{"formula": "near-interface Ga dangling bond with three As back-bonds at HfO2/GaAs(110)", "case": "1.0 Å into the GaAs from interface 2, the lower (110) face of GaAs against HfO2, total charge 0, reaction: Ga• + H2O → Ga-OH + H", "xc": "HSE", "remark": "one path at one site in one model; the dangling bond's spin starts on another atom; the released atom ends up bonded, not free; not checked against measurements", "apparent activation energy relative to the separated neutral dangling bond and gas-phase H2O [eV]": 0.69, "FS energy referenced to the separated reactants, neutral dangling bond and gas-phase H2O [eV]": -0.23}
{"formula": "SiO2 on strained Si0.5Ge0.5(001), lattice-matched in-plane to Si", "case": "Si dangling bond (backed by two Si and one Ge, a centre of the Pb family) near the interface, 0.9 Å into the Si0.5Ge0.5 from interface 1, total charge 0, reaction: Si• + H2O → Si-OH + H", "xc": "HSE", "remark": "one path at one site in one model; the bonds that change differ from those named; the released atom ends up bonded, not free; may include a change elsewhere in the stack; not checked against measurements", "apparent activation energy relative to the separated neutral dangling bond and gas-phase H2O [eV]": 0.89, "FS energy referenced to the separated reactants, neutral dangling bond and gas-phase H2O [eV]": -0.26}
{"formula": "SiO2 on strained Si0.75Ge0.25(110), lattice-matched in-plane to Si", "case": "Si dangling bond (backed by three Si, a centre of the Pb family) near the interface, 0.7 Å into the Si0.75Ge0.25 from interface 2, total charge 0, reaction: Si• + H2O → Si-OH + H", "xc": "RPBE", "remark": "one path at one site in one model; the bonds that change differ from those named; the released atom ends up bonded, not free; not checked against measurements", "apparent activation energy relative to the separated neutral dangling bond and gas-phase H2O [eV]": 1.67}